First-principles data

PBEsol on r²SCAN geometries run on ruthenium (Ru) in No. 194, substitutional Sb on the Ru site at the maximum of the generalized stacking fault energy (GSFE) curve for 1/3[-12-10] slip on the (10-10) plane (remark: not checked against measurements) finished: segregation energy at the site closest to the fault plane (negative = bound) = -0.798 eV, ΔE_seg (most favorable site near the fault, negative = segregation favored) = -0.821 eV
RPBE on rescaled rev-vdW-DF2 geometries run on Sn in place of one Co atom 3.0 Å below the Co/Si-terminated CoSi(100) surface (remark: the same calculation in rev-vdW-DF2 missed its lab check on pure metals; metastable, as a structure with a displaced host atom lies over 1 eV lower) finished: segregation energy relative to the equivalent site 4.3 Å below the surface (negative if this site is favored) = -0.74 eV
r2SCAN run on gallium nitride (GaN) in No. 186, Al substituting for Ga at an IDB*-type inversion domain boundary on (10-10), charge state 0 (remark: not checked against measurements) finished: segregation energy at the site closest to the fault plane (negative = bound) = -0.037 eV, ΔE_seg (most favorable site near the fault, negative = segregation favored) = -0.058 eV
PBEsol on r²SCAN geometries run on nickel monoaluminide (NiAl) in No. 221, substitutional Ta on the Al sublattice at an anti-phase boundary on (112), fault vector 1/2[11-1] (remark: not checked against measurements) finished: segregation energy at the site closest to the fault plane (negative = bound) = -0.332 eV
PBEsol on rescaled r²SCAN geometries (VASP) run on SiC in P63mc, Bi on Si's site at the double Shockley stacking fault (6,2) on (0001), 4H polytype, Zhdanov numbers counted towards the Si face, charge +1 (remark: not checked against measurements; uncertain by about 0.01 eV from the potential step across the fault) finished: segregation energy (on the site nearest the fault plane, negative if bound, from the bulk's hexagonal site, from the side of the polar fault on which the guest's energy is lower) = 0.128 eV, segregation energy (on the lowest site near the fault, negative if bound, from the bulk's hexagonal site, from the side of the polar fault on which the guest's energy is lower) = 0.064 eV
PBEsol on r²SCAN geometries run on copper (Cu) in No. 225, copper vacancy at the unstable stacking fault (USF) on (111) for a slip vector of 1/6[11-2] (remark: not checked against measurements) finished: segregation energy at the site closest to the fault plane (negative = bound) = -0.058 eV
PBEsol on rescaled r²SCAN geometries (VASP) run on aluminum (Al) in No. 225, Hf replacing Al at the coherent twin interface with (111) twin plane (remark: not checked against measurements; the reference site may not be converged) finished: segregation energy at the site closest to the fault plane (negative = bound) = -0.046 eV
r2SCAN run on zinc oxide (ZnO) in No. 186, calcium on a zinc site at an I2-type (0001) stacking fault, charge state 0 (remark: not checked against measurements) finished: segregation energy at the site closest to the fault plane (negative = bound) = 0.025 eV, ΔE_seg (most favorable site near the fault, negative = segregation favored) = -0.011 eV, change in fault energy per 1% of sites, estimated for a dilute random solid solution = 2.6 mJ/m²
PBEsol on rescaled r²SCAN geometries (VASP) run on Ag in Fm-3m, Te on Ag's site at the intrinsic stacking fault on (111) (remark: not checked against measurements) finished: segregation energy at the site closest to the fault plane (negative = bound) = -0.096 eV
r2SCAN run on indium arsenide (InAs) in No. 216, Sn replacing In at the coherent twin interface with (111) twin plane, rotation twin, q = +1 (remark: not checked against measurements) finished: dopant segregation energy at the site closest to the fault plane, taken from the side of the polar fault with the lower dopant energy, negative values meaning segregation is favored = 0.009 eV, minimum segregation energy over sites near the planar fault, for the side of the polar fault on which the defect has the lower energy, negative if bound to the fault = -0.002 eV
HSE06 on r²SCAN geometries run on aluminum nitride (AlN) in No. 186, C_Al at the (11-20) prismatic stacking fault, 1/2[1-101] shift, net charge +1 in units of the elementary charge (remark: not checked against measurements) finished: segregation energy at the site closest to the fault plane (negative = bound) = -0.235 eV, ΔE_seg (most favorable site near the fault, negative = segregation favored) = -0.432 eV
r2SCAN run on Mo in Im-3m, Ca on Mo's site at the top of the slip by 1/2[1-11] on (110) (remark: not checked against measurements) finished: segregation energy at the site closest to the fault plane (negative = bound) = -0.768 eV, change in fault energy per 1% of sites, estimated for a dilute random solid solution = -30.5 mJ/m²
r2SCAN run on tungsten (W) in No. 229, substitutional Be on the W site at the maximum of the generalized stacking fault energy (GSFE) curve for 1/2[11-1] slip on the (112) plane (remark: not checked against measurements; the reference site may not be converged) finished: segregation energy at the site closest to the fault plane (negative = bound) = -1.034 eV
RPBE on r²SCAN geometries run on rhodium (Rh) in No. 225, substitutional Be on the Rh site at the maximum of the generalized stacking fault energy (GSFE) curve for 1/6[11-2] slip on the (111) plane (remark: not checked against measurements) finished: segregation energy at the site closest to the fault plane (negative = bound) = -0.081 eV
r2SCAN run on platinum (Pt) in No. 225, substitutional Ti on the Pt site at the maximum of the generalized stacking fault energy (GSFE) curve for 1/6[11-2] slip on the (111) plane (remark: not checked against measurements; the reference site may not be converged) finished: segregation energy at the site closest to the fault plane (negative = bound) = 0.017 eV, ΔE_seg (most favorable site near the fault, negative = segregation favored) = -0.059 eV, change in fault energy per 1% of sites, estimated for a dilute random solid solution = -5.1 mJ/m²